First-principles data

r2SCAN+rVV10 run on TiN/Al0.67Sc0.33N/TiN stack in short circuit ((0001)-oriented wurtzite film, Ti-terminated (111) electrodes), 8 cation planes thick, ordered alloy with zigzag chains of the rarer cation, rock-salt TiN strained to fit the film, abrupt single-domain model, polarized from bottom to top, with one added H atom in the top electrode, one per 55 Å², neutral cell, planes counted from the interface that the polarization points away from (remark: not checked against measurements; the electrode is strained by up to 5.6%) finished: out-of-plane polar cation-anion offset in cation plane 1 = 0.63 Å, out-of-plane polar cation-anion offset in cation plane 2 = 0.52 Å, out-of-plane polar cation-anion offset in cation plane 3 = 0.53 Å, out-of-plane polar cation-anion offset in cation plane 4 = 0.54 Å, out-of-plane polar cation-anion offset in cation plane 5 = 0.54 Å, out-of-plane polar cation-anion offset in cation plane 6 = 0.54 Å
ωB97M-V/SMD//B3LYP-D4 run on cleavage of the Si–Ge bond by aqueous HF2⁻ in the Si(SiH3)2(OH)-GeH3 cluster model of SiGe, microsolvated by 3 extra waters, 1 mol/L etchant, associative route (remark: this method missed its lab check; no saddle was found, so a constrained structure stands in for it) finished: electronic energy of the second transition state relative to the separated reactants (Si-Ge breaks) = -21.3 kJ/mol
r2SCAN+rVV10 run on amorphous TiSi2O6, one He atom, at one cell's bottleneck, in a ring of 3 Ti, 4 Si and 7 O atoms, centred 2.07 Å from the nearest atom of the undisturbed glass, closest contact He to O 2.25 Å (remark: not checked against measurements; a learned potential made the glass) finished: barrier to permeation (highest point of the easiest path through the glass, relative to the free gas) = 0.25 eV, barrier to diffusion (highest point of the easiest path through the glass, relative to the lowest site) = 0.30 eV, zero-point correction to the barrier to permeation = 0.04 eV
DD-PBE0 on HSE06 geometries run on beta-Ga2O3 (space group C2/m), Tc incorporated on the Ga sublattice, charge +1, spin 3/2, on the Ga site with 6 O at a mean 2.00 Å, about Cs symmetry, nucleus: Ga with 6 O at 1.91 to 2.13 Å, 3.14 Å from the atom with the most spin, mean of 2 alike (remark: the isotropic part lacks core polarization) finished: isotropic ⁶⁹Ga hyperfine coupling a = 23.6 MHz, axial ⁶⁹Ga hyperfine coupling b (A∥ = a + 2b) = 1.05 MHz
TASK on r2SCAN geometries run on 0.463 at.% N-substituted Si (Fd-3m, impurity density 2.3×10²⁰ cm⁻³), ordered neutral dopants, r2SCAN lattice parameters of the pristine host, site symmetry 3m, spin-orbit coupling neglected (remark: not checked against measurements; another form is close in energy, and other methods may prefer it) finished: shift on doping of the lowest level into which the conduction band edge splits (minority spin) = -0.084 eV, spectral weight of the lowest level into which the conduction band edge splits (minority spin) = 32 %, shift on doping of the second-lowest level into which the conduction band edge splits (minority spin) = 0.014 eV, spectral weight of the second-lowest level into which the conduction band edge splits (minority spin) = 48 %, shift on doping of the third-lowest level into which the conduction band edge splits (minority spin) = 0.181 eV, spectral weight of the third-lowest level into which the conduction band edge splits (minority spin) = 17 %
rev-vdW-DF2 run on MeC(NMe)2 adsorbed on the Al/Ru-terminated RuAl(110) surface, 1.77 nm² cell, Me-amd: N,N'-dimethylacetamidinate (remark: not checked against measurements) finished: mean formation energy per adsorbate (0.6 per nm², against CH4(g), NH3(g) and H2(g)) = 2.79 eV, mean formation energy per adsorbate (1.1 per nm², against CH4(g), NH3(g) and H2(g)) = 2.72 eV, mean formation energy per adsorbate (1.7 per nm², against CH4(g), NH3(g) and H2(g)) = 2.68 eV, mean formation energy per adsorbate (2.3 per nm², against CH4(g), NH3(g) and H2(g)) = 2.74 eV, mean formation energy per adsorbate (2.8 per nm², against CH4(g), NH3(g) and H2(g)) = 2.80 eV, mean formation energy per adsorbate (3.4 per nm², against CH4(g), NH3(g) and H2(g)) = 2.94 eV
rev-vdW-DF2 run on H2O* dissociation to OH* and H* on the Rh(211) surface with 1.7 preadsorbed EtCp ligands per nm², surface cell area 1.78 nm² (remark: this method missed its lab check on clean surfaces' barriers; any barrier to entering the layer is left out) finished: energy of the transition state relative to the gas-phase reactant = 0.11 eV
LC-ωPBE-D3(BJ)/SMD//B3LYP-D4 run on H3PO4-mediated Si–O bond scission in the SiGe model cluster Si(GeH3)3-OH in water, reactants plus 3 explicit H2O, etchant conc. 1 M, direct non-adduct route (remark: this method missed its lab check; the change with temperature is unreliable) finished: log10 of the Eyring rate per bond in s⁻¹ (80 °C, 1 mol/L of etchant) = 1.7, log10 of the Eyring rate per bond in s⁻¹ (160 °C, 1 mol/L of etchant) = 1.8
DD-r2SCAN run on sinoite (Si2N2O), vanadium incorporated on the Si sublattice, spin magnetic moments of 1 and 2 μB in charge states 0 and -1, respectively (remark: such barriers missed their lab check, and real ones can be far lower) finished: classical capture barrier from the configuration-coordinate curves (hole capture at charge -1) = 2.01 eV, Marcus capture barrier (hole capture at charge -1) = 1.83 eV
DFT-r2SCAN run on amorphous In-Ga-Zn oxide (In:Ga:Zn = 2:1:3), Zn atom (bonded to 4 O; 3.53 Å from the defect) (the lower in coupling of 2 such) at an O vacancy (charge 0; the missing O was bonded to 3 In; nearest metals In at 1.9 Å, In at 2.0 Å, In at 2.6 Å, Ga at 2.7 Å and Ga at 3.2 Å) (remark: such values missed their lab check; a learned potential made the glass) finished: quadrupole coupling C_Q of ⁶⁷Zn = 25.2 MHz, field-gradient asymmetry η = 0.63
r2SCAN + transition-state theory run on interstitial H in amorphous In-W-Zn oxide (In:W:Zn = 3:1:2), 155-atom sample no. 5 (remark: a learned potential made the glass; the activation energy is too high, to judge by measurements on In-Ga-Zn oxides) finished: log10 of the defect's diffusivity in cm²/s (at 100 °C, Fermi level at the conduction band minimum, with trapping at charge -1) = -21.8, log10 of the defect's diffusivity in cm²/s (at 200 °C, Fermi level at the conduction band minimum, with trapping at charge -1) = -17.4, log10 of the defect's diffusivity in cm²/s (at 300 °C, Fermi level at the conduction band minimum, with trapping at charge -1) = -14.6, log10 of the defect's diffusivity in cm²/s (at 400 °C, Fermi level at the conduction band minimum, with trapping at charge -1) = -12.6
DFT-r2SCAN run on c-Si, Pt-Li pair (Pt(Si)–Li(i)), charge -1, Cs symmetry, local vibrational mode: the only one, mainly a stretch of Si-Li (remark: the ground state's spin is unsure) finished: harmonic wavenumber = 526 cm-1, harmonic wavenumber (64-site cell, one k-point) = 533 cm-1
r2SCAN ΔSCF on r2SCAN+rVV10 geometries run on NH2/NH-terminated β-Si3N4(10-10) with 4.5 NH2 nm⁻² and 4.5 NH nm⁻², C atom (bonded to 3 H and Al; C-Al 1.98 Å) of intact adsorbed AlMe3, areal coverage of 0.76 per square nanometer (remark: not checked against measurements) finished: core-level C 1s binding-energy shift (relative to C bonded to 3 H and Al in gaseous AlMe3) = -2.15 eV, initial-state part of the C 1s shift (relative to C bonded to 3 H and Al in gaseous AlMe3) = -1.31 eV, final-state (screening) part of the C 1s shift (relative to C bonded to 3 H and Al in gaseous AlMe3) = -0.84 eV
PBEsol ΔSCF on r2SCAN geometries run on HfSiO4 (space group I41/amd), La on Hf's site next to Si on Hf's site, charge -1, atom: Si with 5 O at 1.72 to 1.84 Å, part of the defect (remark: such values missed their lab check; the frozen core may make Si's shifts 10 to 20% too large) finished: core-level Si 2p binding-energy shift (relative to the perfect crystal) = 1.94 eV
DFT-r2SCAN run on indium zinc oxide (amorphous, 5 In per 1 Zn), O atom (bonded to 4 In; 2.52 Å from the defect) at an O vacancy (charge +2; the missing O was bonded to 4 In; nearest metals In at 2.0 Å, In at 2.5 Å, In at 2.9 Å, In at 3.0 Å and Zn at 3.2 Å) (remark: such values missed their lab check; a learned potential made the glass; includes a lasting rearrangement of the glass) finished: quadrupole coupling C_Q of ¹⁷O = 2.05 MHz, field-gradient asymmetry η = 0.52
DFT-r2SCAN run on Mo5Si3 (space group I4/mcm), W5Si3-type phase, stretched in the [110] direction under uniaxial stress conditions (remark: past the first instability in r2SCAN) finished: distance between the Mo-Si neighbours that the load stretches most (at 12.5% tensile strain) = 2.755 Å, distance between the Mo-Si neighbours that the load stretches most (at 15% tensile strain) = 2.812 Å, distance between the Mo-Si neighbours that the load stretches most (at 17.5% tensile strain) = 2.902 Å, distance between the Mo-Si neighbours that the load stretches most (at 20% tensile strain) = 2.996 Å, distance between the Mo-Si neighbours that the load stretches most (at 22.5% tensile strain) = 3.140 Å